DFT results

[DFT (r2SCAN)] YMg5Rh (space group Cmcm): shortest Mg–Rh distance = 2.73 angstrom, shortest Y–Rh distance = 2.95 angstrom, shortest Mg–Mg distance = 3.03 angstrom